Calculated properties

Compound, Space group, Method, Result
Fe2 Ge2 Ho1, I4/mmm, r²SCAN, reflectance at 450 nm 41 %; reflectance at 550 nm 46 %; reflectance at 633 nm 52 %; reflectance at 650 nm 52 %
C₁₅H₁₄FNO₂, C2, r2SCAN+rVV10, mean atoms-in-molecules (AIM) basin volume for C 10.1 Å³; mean atoms-in-molecules (AIM) basin volume for H 6.1 Å³; mean atoms-in-molecules (AIM) basin volume for O 14.7 Å³; mean atoms-in-molecules (AIM) basin volume for N 15.2 Å³; mean atoms-in-molecules (AIM) basin volume for F 15.8 Å³
C3 Sc2 V4 Zn3, C2/c, r²SCAN, number of electrons in occupied 3d states per Sc atom 1.9; barycentre of the filled part of the Sc 3d band referenced to the Fermi energy -2.32 eV; number of electrons in occupied 3d states per V atom 3.9; barycentre of the filled part of the V 3d band referenced to the Fermi energy -2.31 eV; number of electrons in occupied 3d states per Zn atom 9.9; barycentre of the filled part of the Zn 3d band referenced to the Fermi energy -7.15 eV
Zn3I2Cl4, P-4m2, HSE06, calculated VBM–CBM gap 2.78 eV
Ga9 Pt2 Tb3, Immm, r²SCAN, average Bader charge of Tb 1.53 e; average Bader charge of Pt -1.43 e; average Bader charge of Ga -0.19 e
Ti4FeCo5, P4/mmm, r²SCAN, Ti 3d partial density of states at the Fermi level per eV per Ti atom 0.72; Fe 3d partial density of states at the Fermi level per eV per Fe atom 0.19; Co 3d partial density of states at the Fermi level per eV per Co atom 0.16
In2 Ni1 Pt2 Zn1 Zr3, Amm2, r²SCAN, absorptive part ε2 of the interband dielectric function averaged from 800 to 2500 nm 27
MgPd6Au8, R-3, r²SCAN, interband imaginary permittivity ε″ at 3 eV 12; interband imaginary permittivity ε″ at 5 eV 4.2
C₄H₇N₈NaO₃, P-1, r2SCAN+rVV10, number of electrons in occupied 1s states per H atom 0.4; centroid of the occupied H 1s PDOS (E_VBM = 0) -7.05 eV
B3 Co7 Y2, P6/mmm, r²SCAN, distance between the nearest cobalt and boron atoms 2.05 Å; shortest Co–Co distance 2.42 Å; distance between the nearest yttrium and cobalt atoms 2.88 Å
Co1 Mn1 O7 P2, P1, r2SCAN+U, E_form -2.29 eV per atom
InPuOS2, P4/nmm, HSE06, calculated VBM–CBM gap 0.00 eV
Hf4 S8 Sr1, C2/m, r2SCAN+rVV10, E_form -1.90 eV per atom
As3 Bi1 La6 P2, C2/m, r2SCAN+rVV10, absorption cross section per unit volume of a small sphere in water from 400 to 700 nm 10 μm²/μm³; absorption cross section per unit volume of a small sphere in water from 700 to 1350 nm 4.9 μm²/μm³
Co2 Cs1 S2, I4/mmm, r²SCAN, calculated VBM–CBM gap 0.00 eV
Na4SrGe2Se6, C2, r2SCAN+rVV10 shifted to the HSE06 gap, lowest photon energy with direct absorption coefficient α_dir ≥ 1 μm⁻¹ 3.29 eV; calculated absorption onset relative to the band gap 0.21 eV; lowest photon energy with direct absorption coefficient α_dir ≥ 10 μm⁻¹ 3.38 eV; direct absorption coefficient at 589 nm 0.00 per μm; ideal PCE at 0.5 μm absorber thickness (direct transitions only) 2.2 %